DFT results

## LuCo4Au (F-43m)
r2SCAN results
spin polarization around the Fermi energy: -67.79 %
largest local magnetic moment (spin contribution): 1.833 μ_B